Simulation summary

tetragonal PbTiO3 (space group P4mm) (at 10 GPa) was studied in DFT (LDA) (remark: doubtful), where its harmonic average of the effective mass of holes over crystal directions equals 0.391 m0.
antiperovskite Ca3NSb (under uniaxial strain of +0.8% in the [001] direction) was studied in RPBE, where its harmonic average of the effective mass of holes over crystal directions equals 0.177 m0, its strain energy per atom equals 0.517 meV atom⁻¹ and its tension-positive uniaxial stress equals 0.843 GPa.